Computed values

* TaC [#225], Na solute, rich limits set by the pure elements or spontaneous vacancies, ignoring other compounds: optB86b-vdW on r²SCAN geometries (remark: the same calculation in r2SCAN missed its lab check) equilibrium activation energy of diffusion by Ta vacancies, from its most stable site (Ta-rich) 8.58 eV, equilibrium activation energy of diffusion by Ta vacancies, from its most stable site (C-rich) 7.99 eV
* TaN [#187], Ir solute, rich limits set by the pure elements or spontaneous vacancies, ignoring other compounds: PBEsol on r²SCAN geometries (remark: the same calculation in r2SCAN missed its lab check; may not be converged with the cell's size; this route is in doubt) equilibrium activation energy of diffusion by Ta vacancies, from its most stable site (Ta-rich) 6.11 eV, equilibrium activation energy of diffusion by Ta vacancies, from its most stable site (N-rich) 3.44 eV
* Ta2N [#162], Y solute, rich limits set by the pure elements or spontaneous vacancies, ignoring other compounds: PBEsol on r²SCAN geometries (remark: the same calculation in r2SCAN missed its lab check) equilibrium activation energy of diffusion by Ta vacancies, from its most stable site (Ta-rich) 6.36 eV, equilibrium activation energy of diffusion by Ta vacancies, from its most stable site (N-rich) 4.78 eV